Computed values

gallium(III) phosphide, substitutional oxygen on the phosphorus site (OP), ground-state configuration in each charge state | r²SCAN (remark: not checked against measurements) | lowest eigenvalue of the elastic dipole tensor in charge state 0 (positive for lattice expansion) -10.3 eV | median of the three elastic dipole tensor eigenvalues for the defect with charge 0 (positive when the crystal tends to expand) -10.3 eV | largest eigenvalue of the defect force-dipole tensor at charge 0 (positive when the defect expands the lattice) 0.2 eV